DFT (r2SCAN) run on monoclinic NiNaO2 finished: cohesion energy = 4.26 eV/atom
r2SCAN+rVV10 run on AlB2-type ZrB2 (P6/mmm) finished: cohesion energy = 7.28 eV/atom [lab value: cohesive energy = 484.15 kcal/mol, or 6.9983 eV per atom (derived from formation enthalpy at 298 K)]
r2SCAN+rVV10 run on Ta4CaO11 (P6322) finished: cohesion energy = 7.44 eV/atom
r2SCAN+rVV10 run on Ga2EuSe4 (Fddd) finished: cohesion energy = 3.96 eV/atom
DFT (r2SCAN) run on spinel Ti2LiO4 finished: cohesion energy = 6.28 eV/atom
r2SCAN+rVV10 run on monoclinic double perovskite NbYSr2O6 finished: cohesion energy = 6.66 eV/atom
r2SCAN+rVV10 run on Mo2Hf (Fd-3m) finished: cohesion energy = 6.39 eV/atom
AFQMC run on InBr3 (C2/m), on the r2SCAN+rVV10 structure finished: cohesion energy = 2.73 eV/atom [lab value: cohesive energy = 2.59 eV per atom (heats of formation)]
DFT (r2SCAN) run on FeOCl (Pmmn) finished: cohesion energy = 4.35 eV/atom
DFT (r2SCAN) run on D022 Ni3V (I4/mmm) finished: cohesion energy = 4.86 eV/atom
DFT (r2SCAN) run on H4B2O4 (P21/c) finished: cohesion energy = 4.71 eV/atom
DFT (r2SCAN) run on ZnAs (Pbca) finished: cohesion energy = 2.37 eV/atom
AFQMC run on PtS (P42/mmc), on the r2SCAN structure finished: cohesion energy = 4.99 eV/atom [lab value: cohesive energy = 921 kJ/mol (heats of formation)]
AFQMC run on SbF3 (Ama2), on the r2SCAN+rVV10 structure finished: cohesion energy = 3.75 eV/atom [lab value: cohesive energy = 352 kcal/mol (298 K)]
r2SCAN+rVV10 run on cubic perovskite CaCsCl3 (Pm-3m) finished: cohesion energy = 4.08 eV/atom
DFT (r2SCAN) run on VInO4-III finished: cohesion energy = 5.33 eV/atom
DFT (r2SCAN) run on β-AlK3F6 (I4/m) finished: cohesion energy = 4.58 eV/atom
DFT (r2SCAN) run on cubic Mg2Si finished: cohesion energy = 2.90 eV/atom
DFT (r2SCAN) run on HgSO4 (Pmn21) finished: cohesion energy = 3.60 eV/atom
RPA run on FeB-type MnB (Pnma), on the r2SCAN structure finished: cohesion energy = 4.47 eV/atom
DFT (r2SCAN) run on Tl6SI4 (P4/mnc) finished: cohesion energy = 2.54 eV/atom
r2SCAN+rVV10 run on CTGS (TaGa3Ca3Si2O14) finished: cohesion energy = 6.15 eV/atom
r2SCAN+rVV10 run on HfAg (P4/nmm) finished: cohesion energy = 5.05 eV/atom
RPA run on AlH3 (R-3c), on the r2SCAN structure finished: cohesion energy = 2.64 eV/atom [lab value: cohesive energy = 2.67 eV per atom]
DFT (r2SCAN) run on Ag7AsS6 (P213) finished: cohesion energy = 3.06 eV/atom
r2SCAN+rVV10 run on Cu4KAsS4 (P21) finished: cohesion energy = 3.75 eV/atom
r2SCAN+rVV10 run on Rh3Th7 (P63mc) finished: cohesion energy = 6.78 eV/atom
DFT (r2SCAN) run on Rh3Ce (Pm-3m) finished: cohesion energy = 5.72 eV/atom
r2SCAN+rVV10 run on P2Se5 (P21/c) finished: cohesion energy = 2.97 eV/atom
r2SCAN+rVV10 run on Heusler FeCo2Si finished: cohesion energy = 5.36 eV/atom
DFT (r2SCAN) run on monoclinic GeP (C2/m) finished: cohesion energy = 3.66 eV/atom
r2SCAN+rVV10 run on orthorhombic Sb2Se3 (Pnma) finished: cohesion energy = 3.03 eV/atom [lab value: cohesive energy = 2.82 eV per atom (heats of formation)]